Computed values

* K3CaHP2O8 (C2/m), neutral O vacancy (3-fold site), 30-atom cell, from the pure elements: GGA-PBEsol E_f 4.90 eV
* B6PAs3Sb2 (P3m1), neutral missing arsenic atom (site 3 of 3), supercell size: 48 atoms, reference: pure elements: SevenNet-0 (machine-learned potential) E_f 4.04 eV
* LaYAl2 (Fm-3m), neutral boron in an interstitial position, supercell size: 32 atoms, reference: pure elements: AM05 (remark: doubtful: it includes the strain energy of another functional's geometry) E_f 0.84 eV
* Cd2SSe (Pmm2), neutral missing cadmium atom (site 2 of 6), supercell size: 32 atoms, reference: pure elements: r2SCAN+rVV10 E_f 4.39 eV